Computed values

Formula	Space group	System	Method	Result
Al₂B₂PAs₃	Cm	-	r²SCAN	density 3.930 g/cm³; mean distance to the nearest neighbour 2.163 Å; lattice constant a 13.37 Å; lattice constant b 3.630 Å; lattice constant c 6.429 Å; β of the conventional cell 116.1 °
ZrNbGa₄	P6/mmm	-	r²SCAN	density 7.679 g/cm³; mean distance to the nearest neighbour 2.678 Å; lattice constant a 4.416 Å; lattice constant c 5.928 Å; mean distance from the Nb site to its 14 nearest neighbours 2.915 Å
Ag₃Pd₅	C2/m	C2/m site ordering, fraction of unlike pairs = 46%	r²SCAN	density 11.30 g/cm³; mean distance to the nearest neighbour 2.783 Å; lattice constant a 19.05 Å; lattice constant b 2.792 Å; lattice constant c 4.883 Å; β of the conventional cell 104.4 °
Ba₂BO₃Br	P321	-	r²SCAN	density 3.932 g/cm³; mean distance to the nearest neighbour 2.018 Å; lattice constant a 5.264 Å; lattice constant c 7.276 Å; mean distance from the Ba site to its 3 nearest neighbours 2.484 Å